According to r2SCAN, tetragonal RhCoW2 (space group P4/mmm, tetragonal) has an imaginary dielectric function ε2 (interband only) at 0.5 eV of 47, an imaginary dielectric function ε2 (interband only) at 0.75 eV of 33, an imaginary dielectric function ε2 (interband only) at 1 eV of 29, an imaginary dielectric function ε2 (interband only) at 1.25 eV of 36, an imaginary dielectric function ε2 (interband only) at 1.5 eV of 37 and an imaginary dielectric function ε2 (interband only) at 2 eV of 35.
At the r2SCAN level, hexagonal Sn4Au3Li (space group P63mc, hexagonal) shows a N(EF) of 0.27 per eV per atom.
According to r2SCAN+rVV10, triclinic C20H16N2O (space group P-1, triclinic) has a N 2p orbital occupancy per atom of 3.6 and a centre of gravity of the occupied N 2p states with respect to the top of the valence band of -3.42 eV.
According to r2SCAN, orthorhombic Ga2AgYb (space group Pnma, orthorhombic) has a second-order elastic constant C44 of 52.5 GPa, a second-order elastic constant C55 of 40.9 GPa and a second-order elastic constant C66 of 51.7 GPa.
At the r2SCAN level, tetragonal InCo8 (space group I4/mmm, tetragonal) shows a Bader volume averaged over Co sites of 11.4 Å3 and a Bader volume averaged over In sites of 15.0 Å3.
According to r2SCAN, orthorhombic Al3ZnIr4 (space group Pmmm, orthorhombic) has a volume per atom of 13.4 Å³ per atom.
At the r2SCAN level, tetragonal Cu2Rh4Y2B (space group I4/mmm, tetragonal) shows an imaginary dielectric function ε2 (interband only) at 0.5 eV of 10, an imaginary dielectric function ε2 (interband only) at 0.75 eV of 13, an imaginary dielectric function ε2 (interband only) at 1 eV of 14, an imaginary dielectric function ε2 (interband only) at 1.25 eV of 32, an imaginary dielectric function ε2 (interband only) at 1.5 eV of 31 and an imaginary dielectric function ε2 (interband only) at 2 eV of 21.
At the r2SCAN+U level, Cs2PuBr4 (space group I4/mmm) shows a distance to the convex hull of 6 meV atom⁻¹ and a mass density of 4.34 g/cm3.
According to r2SCAN+rVV10, rhombohedral Sn3P4 (space group R-3m, rhombohedral) has a ratio of absorption cross-section to particle volume for a small sphere suspended in water at wavelengths of 400 to 700 nm of 10 μm²/μm³ and a ratio of absorption cross-section to particle volume for a small sphere suspended in water at wavelengths of 700 to 1350 nm of 4.3 μm²/μm³.
At the r2SCAN level, tetragonal AuPd4La2As3 (space group P-4m2, tetragonal) shows a La 5d orbital occupancy per atom of 2.0, an occupied La 5d band center relative to the Fermi level of -2.68 eV, a La 4f orbital occupancy per atom of 0.2, an occupied La 4f band center relative to the Fermi level of -1.98 eV, a Pd 4d orbital occupancy per atom of 9.3 and an occupied Pd 4d band center relative to the Fermi level of -3.31 eV.
At the r2SCAN+rVV10 level, C32H28N2O6S2 (space group P-1) shows a hole eff. mass (8° from [101]) of 2.0 mₑ and an effective mass of holes at 8° to the ac-plane normal of 11 mₑ.
At the r2SCAN+rVV10 level, In3GaTe4 (space group I-42m) shows a spectral reflectance R(λ) at 450 nm of 52 %, a spectral reflectance R(λ) at 550 nm of 46 %, a spectral reflectance R(λ) at 633 nm of 43 % and a spectral reflectance R(λ) at 650 nm of 42 %.
In the lab, SnBaO3 (cubic perovskite, Pm-3m) shows a band gap of 2.99 eV (single crystal, 297 K, indirect, optical transmission). According to r2SCAN, rhombohedral SnBaO3 (space group R-3, rhombohedral) has a calculated band gap of 3.48 eV.
According to r2SCAN, triclinic Zn2P4O12·8H2O (space group P-1, triclinic) has an incompressibility of 38 GPa.
According to r2SCAN, CsCl-type ZnHo (remark: metallic, and in good metals electrons carry most of the heat) has an electronic part of the thermal conductivity at 300 K derived from the electrical resistivity via the W–F law of 16 W/m·K, a K/G of 1.86, a vl of 3.68 km/s, a shear-wave speed cs of 2.06 km/s, a mean sound speed of 2.29 km/s, a ΘD of 244 K and a lower limit of lattice thermal conductivity of 0.55 W/m·K.
At the r2SCAN+rVV10 level, monoclinic ErTbRb2Se4 (space group P2/m, monoclinic) shows a nearest-neighbour Er–Se distance of 2.85 Å, a nearest-neighbour Tb–Se distance of 2.88 Å and a nearest-neighbour Rb–Se distance of 3.39 Å.
According to r2SCAN+U, monoclinic SnCoBiO5 (space group C2/c, monoclinic) has a mean local plus induced spin moment per Co atom of 4 μB.
According to r2SCAN shifted to the HSE06 gap, tetragonal CuLi2SiO4 (space group I-42m, tetragonal) has a n(E ⊥ c) at 589 nm of 1.84 and an index of refraction for c-polarized light (589 nm) of 1.69.
At the r2SCAN level, hexagonal AlAg2Sc (space group P63/mmc, hexagonal) (remark: metallic, and in good metals electrons carry most of the heat) shows a K/G of 2.15, a vl of 5.01 km/s, a shear-wave speed cs of 2.69 km/s, a mean sound speed of 3.00 km/s, a ΘD of 337 K and a lower limit of lattice thermal conductivity of 0.82 W/m·K.
At the r2SCAN + spin-orbit coupling level, trigonal CaCs3Ge2Cl9 (space group P-3m1, trigonal) shows a valence-band spin splitting of 0.00 meV, a k-linear spin-splitting coefficient of the valence band of 0.00 eV Å, a spin-orbit split-off energy of the conduction band of 0.19 eV, a conduction-band spin splitting Δc of 0.00 meV and a k-linear conduction-band spin-splitting coefficient of 0.00 eV Å.
According to r2SCAN, Bi11O16(PO4) (space group P1) has a distance to the convex hull of 65 meV atom⁻¹, a cohesive energy of 4.02 eV atom⁻¹, a mass density of 8.13 g/cm3 and a ΔEf with SOC of -1.204 eV atom⁻¹.
At the r2SCAN level, trigonal UAcYO6 (space group P-31c, trigonal) shows a volume per atom of 16.8 Å³ per atom.
According to r2SCAN, orthorhombic Au6MgY5 (space group Immm, orthorhombic) has a Drude plasma energy ħΩ_p of 4.32 eV, an RMS Fermi velocity of 5.39 ×10⁵ m/s, a product of electrical resistivity ρ and carrier mean free path λ of 15.2 ×10⁻¹⁶ Ω m², a smallest intraband plasma frequency of 3.91 eV, a maximum plasma frequency of 4.84 eV and a product of resistivity and electron mean free path along the most favourable axis of 12.7 ×10⁻¹⁶ Ω m².
When InLiTe2 (I-42d) is measured, the band gap is 1.5 eV (tetragonal, direct). At the r2SCAN + spin-orbit coupling level, chalcopyrite InLiTe2 shows a band gap Eg including spin-orbit coupling (r2SCAN) of 1.71 eV.
At the r2SCAN level, SrLa3Ir8 (space group R3m) shows a Bader partial charge averaged over Sr sites of 1.31 e, a Bader partial charge averaged over La sites of 1.51 e and a Bader partial charge averaged over Ir sites of -0.73 e.
According to r2SCAN, rhombohedral Mg15Sc2La2 (space group R-3m, rhombohedral) has an abs(CQ) for Sc of 1.44 MHz and a max. NQR freq. (Sc) of 0.308 MHz.
At the r2SCAN+U+rVV10 level, rhombohedral Co2Fr3Cl8 (space group R-3m, rhombohedral) shows a volume per atom of 32.7 Å³ per atom.
According to r2SCAN+rVV10, tetragonal GaRbTe2 (space group I4/mcm, tetragonal) has a formation energy from the elements of -0.85 eV atom⁻¹.
At the r2SCAN+rVV10 shifted to the HSE06 gap level, triclinic C22H8F8I4 (space group P-1, triclinic) shows a n(589 nm) at 50° from the b axis of 1.79, a RI at 589 nm (28° from the c axis) of 1.90 and a n(589 nm) at 45° from the b axis of 2.08.
At the r2SCAN level, monoclinic Au5Pt3Ba16 (space group Cm, monoclinic) shows a volume per atom of 47.9 Å³ per atom.
At the r2SCAN level, cubic InCuCoHf (space group F-43m, cubic) shows a maximum spin moment within an atomic sphere of 1.53 μB.
At the r2SCAN level, orthorhombic Co2FeScSb2 (space group Pmn21, orthorhombic) shows a volume per atom of 17.3 Å³ per atom.